With PBEsol on HSE06 geometries, we obtain for a pair made of vanadium replacing silicon and beryllium replacing silicon in 4H-silicon carbide (4H polytype, charge 0, spin 1/2, on the hexagonal site of Si and the quasi-cubic site of Si, about C1 symmetry, nucleus: V with 4 C at 1.85 to 1.97 Å, part of the defect, 4.45 Å from the atom with the most spin) (remark: not checked against measurements) an eQV_zz/h (⁵¹V) of -3.78 MHz.